Formula	Space group	Case	Method	Remark	Gallium-69 contact hyperfine constant [MHz]	Dipolar hyperfine coupling T(⁶⁹Ga) (A∥ = A$_{iso}$ + 2T) [MHz]
wurtzite GaN	P63mc	vacancy of Ga next to interstitial H, charge 0, spin 1, about Cs symmetry, nucleus: Ga with 4 N at 1.88 to 1.99 Å, 3.29 Å from the atom with the most spin, mean of 2 alike	DD-PBE0 on HSE06 geometries	the isotropic part lacks core polarization	-10.9	-0.31
monoclinic Ga$_{2}$O$_{3}$	-	Cr replacing Ga, charge 0, spin 3/2, on the Ga site with 6 O at a mean 2.00 Å, about Cs symmetry, nucleus: Ga with 4 O at 1.83 to 1.87 Å, 3.35 Å from the atom with the most spin, mean of 2 alike	hybrid DFT (HSE06)	the isotropic part lacks core polarization	11.1	0.81